RuAl(110) (clean surface), F atom (in C2H6FSi; bonded to Si, and to Ru of the surface) of reacted SiMe3F (split into C2H6FSi (on Ru) and CH3 (on Ru)), coverage 1.00 × 10¹⁴ cm⁻²; PBEsol ΔSCF on r2SCAN+rVV10 geometries (remark: its lab check passed, but had no case like this; other products may be lower); core-level F 1s binding energy (from the Fermi level, calibrated to one measured line): 685.14 eV
bare NiSi(010), in the setting Pnma, whose b is the shortest axis, F atom (bonded to N; one of 3 alike) of intact adsorbed NF3, coverage 0.89 per nm²; PBEsol ΔSCF on r2SCAN+rVV10 geometries (remark: its lab check passed, but had no case like this; the thin slab distorts; the surface is metastable, as it has a lower form; at best metastable, as a reacted form is lower); core-level F 1s binding energy (from the Fermi level, calibrated to one measured line): 686.42 eV
pristine Rh(111), F atom (in F5Mo; bonded to Mo, and to Rh of the surface; F-Mo 1.94 Å, F-surface Rh 2.27 Å; one of 2 alike) of the adsorbed product of the step MoF6 → MoF5* + F*, coverage 1.01 × 10¹⁴ cm⁻²; RPBE ΔSCF on r2SCAN+rVV10 geometries (remark: its lab check passed, but had no case like this; the product may have lower forms); core-level F 1s binding energy (from the Fermi level, calibrated to one measured line): 683.74 eV
Mo(110), with half a layer of O in threefold hollows (2×1), F atom (bonded to C; one of 3 alike) of intact adsorbed CF3COOH, coverage 0.89 per nm²; r2SCAN ΔSCF on r2SCAN+rVV10 geometries (remark: its lab check passed, but had no case like this; at best metastable, as a reacted form is lower); core-level F 1s binding energy (from the Fermi level, calibrated to one measured line): 688.27 eV
(101)-oriented α-cristobalite SiO2 with a single-silanol surface concentration of 4.9 × 10¹⁴ cm⁻², F atom (bonded to Al; accepting 2 H bonds from O) of intact adsorbed AlMe2F, coverage 0.61 × 10¹⁴ cm⁻²; HSE06 ΔSCF on r2SCAN+rVV10 geometries (remark: its lab check passed, but had no case like this); core-level F 1s binding energy (from the vacuum level of the adsorbate-free surface, calibrated to one measured line): 691.06 eV
surface-hydroxylated (0001) α-Al2O3 (areal density of bridging OH = 15.3 nm⁻²), F atom (in F3Mo; bonded to Mo; accepting an H bond from O; one of 3 alike) of the adsorbed product of the step O-H* + (O)2MoF4* → (O)3MoF3* + HF (earlier: MoF6 binds at O-H and loses F as HF, then the grafted group loses F as HF to another O-H), coverage 0.73 × 10¹⁴ cm⁻²; HSE06 ΔSCF on r2SCAN+rVV10 geometries (remark: its lab check passed, but had no case like this; the product may have lower forms); core-level F 1s binding energy (from the vacuum level of the adsorbate-free surface, calibrated to one measured line): 688.20 eV
amorphous Si3N4 with NH2 and NH surface densities of 4.3 and 4.3 nm⁻², respectively, F atom (bonded to Cl; accepting an H bond from N; one of 3 alike) of intact adsorbed ClF3, coverage 0.86 × 10¹⁴ cm⁻²; HSE06 ΔSCF on r2SCAN+rVV10 geometries (remark: its lab check passed, but had no case like this; one small patch, and a learned potential made the glass; the surface is metastable, as it has a lower form; at best metastable, as a reacted form is lower; less sure, as electrons probably drifted into a level that the hole pulls down); core-level F 1s binding energy (from the vacuum level of the adsorbate-free surface, calibrated to one measured line): 688.24 eV
Ir(111)-(2×2)-O (θ = 1/4, fcc sites), F atom (bonded to Ir of the surface; F-surface Ir 1.94 Å) of reacted NF3 (split into NO (with O from the slab, with no bond to the surface) and 3 × F (on Ir)), coverage 0.98 × 10¹⁴ cm⁻²; r2SCAN ΔSCF on r2SCAN+rVV10 geometries (remark: its lab check passed, but had no case like this; other products may be lower); core-level F 1s binding energy (from the Fermi level, calibrated to one measured line): 681.80 eV
pristine Ru(0001), F atom (bonded to S; one of 2 alike) of intact adsorbed SF4, coverage 0.99 × 10¹⁴ cm⁻²; RPBE ΔSCF on r2SCAN+rVV10 geometries (remark: its lab check passed, but had no case like this; at best metastable, as a reacted form is lower); core-level F 1s binding energy (from the Fermi level, calibrated to one measured line): 684.41 eV
bare m-HfO2(-111) surface, F atom (bonded to C; one of 6 alike) of intact adsorbed octafluorocyclobutane, coverage 0.76 × 10¹⁴ cm⁻²; HSE06 ΔSCF on r2SCAN+rVV10 geometries (remark: its lab check passed, but had no case like this); core-level F 1s binding energy (from the vacuum level of the adsorbate-free surface, calibrated to one measured line): 694.49 eV
Si(100)-(2×1), with one H on each dimer atom, F atom (in CHF2; bonded to C; one of 2 alike) of reacted CF2 (turned into CHF2 (with H from the slab, on Si)), coverage 0.85 per nm²; PBEsol ΔSCF on r2SCAN+rVV10 geometries (remark: other products may be lower); core-level F 1s binding energy (from the vacuum level of the adsorbate-free surface, calibrated to one measured line): 691.26 eV
bilayer of a-SiO2 on top of a-InGaZnO4, added F atom (bonded to 2 In at 2.10 to 2.17 Å with an angle of 175°; 1.3 Å into the amorphous InGaZnO4 from the interface) at an O vacancy with added 2 F (charge 0; 1.3 Å into the amorphous InGaZnO4 from the interface) in a stack; HSE06 ΔSCF (remark: atoms' shifts narrowly missed their lab check; one small model of the interface); core-level F 1s binding energy (from the valence band maximum of amorphous InGaZnO4, calibrated to one measured line): 682.35 eV
TiN(111) covered by 2/3 ML O + 1/3 ML OH, both on the N sites that continue the bulk lattice, F atom (in F4S, which has no bond to the surface; bonded to S; accepting an H bond from O; one of 2 alike) of reacted SF6 (split into F4S (with no bond to the surface) and 2 × F (on Ti)), coverage 1.08 × 10¹⁴ cm⁻²; RPBE ΔSCF on r2SCAN+rVV10 geometries (remark: its lab check passed, but had no case like this; an idealized termination; other products may be lower; a charge-transfer final state, so the main line may lie higher); core-level F 1s binding energy (from the Fermi level, calibrated to one measured line): 685.35 eV
MIM structure with a monoclinic HfO2(010) dielectric, TiN(001) electrodes and 7.5 × 10¹⁴ cm⁻² of excess O, added F atom (bonded to 1 Ti at 1.98 Å and 1 Hf at 2.02 Å with an angle of 127°; 1.6 Å into the monoclinic HfO2(010) from the electrode's outer plane) at F on O's site (1.6 Å into the monoclinic HfO2(010) from the electrode's outer plane) in a stack; LAK ΔSCF on r2SCAN geometries (remark: atoms' shifts narrowly missed their lab check; one small model of the interface; the oxide's binding energies are probably too high); core-level F 1s binding energy (from the Fermi level, calibrated to one measured line): 685.41 eV
bare Cu(111), F atom (bonded to 3 Cu of the surface) of reacted GeF4 (split into F3Ge (on Cu) and F (on Cu)), coverage 1.14 per nm²; PBEsol ΔSCF on r2SCAN+rVV10 geometries (remark: its lab check passed, but had no case like this; other products may be lower); core-level F 1s binding energy (from the Fermi level, calibrated to one measured line): 683.16 eV
bare TiSi2 (001) substrate (C54 phase), F atom (bonded to Mo, and to 2 Ti of the surface) of intact adsorbed MoF6, coverage 0.64 × 10¹⁴ cm⁻²; RPBE ΔSCF on r2SCAN+rVV10 geometries (remark: its lab check passed, but had no case like this; the thin slab distorts; the surface is metastable, as it has a lower form; partly dissociated, with a bond stretched by over 18%; at best metastable, as a reacted form is lower; a bond of the surface opens); core-level F 1s binding energy (from the Fermi level, calibrated to one measured line): 685.17 eV
amorphous InGaZnO4 surface at a coverage of 6.9 OH per nm², F atom (bonded to Zn and Ga of the surface) of reacted NF3 (split into FNO (with O from the slab, with no bond to the surface), F (on Ga and Zn) and F (on Ga)), coverage 0.86 × 10¹⁴ cm⁻²; r2SCAN ΔSCF on r2SCAN+rVV10 geometries (remark: its lab check passed, but had no case like this; one small patch, and a learned potential made the glass; the surface is metastable, as it has a lower form; other products may be lower); core-level F 1s binding energy (from the vacuum level of the adsorbate-free surface, calibrated to one measured line): 689.88 eV
OH-covered 4H-SiC (0001) face (one OH per topmost silicon atom), F atom (in HF, which has no bond to the surface; bonded to H; accepting an H bond from O, donating an H bond to O) of reacted F2 (split into F (on Si) and HF (with H from the slab, with no bond to the surface)), coverage 1.02 × 10¹⁴ cm⁻²; PBEsol ΔSCF on r2SCAN+rVV10 geometries (remark: an idealized termination; other products may be lower); core-level F 1s binding energy (from the vacuum level of the adsorbate-free surface, calibrated to one measured line): 690.57 eV